Simulation summary

[rev-vdW-DF2//r2SCAN+rVV10] β-Si3N4(0001) surface with 6.0 NH2 groups and 6.0 NH groups per nm², etch step (*N)2(*NH)SiBr + H2O(g) → (*N)2(*NH)Si(OH) + HBr(g) (H2O replacing Br), 1.50 nm² supercell (remark: not checked against measurements; a better way to the gas may need less): desorption energy E_des of the volatile product = 0.44 eV